Simulation summary

HBr adsorbed on the bare (0001) facet of Ru (associative (non-dissociative) adsorption at 0.99 nm⁻²) was studied in vdW-DF2 (remark: at best metastable, as a reacted form is lower in r2SCAN+rVV10), where its closest bonding distance of adsorbate Br to surface Ru equals 2.93 angstrom.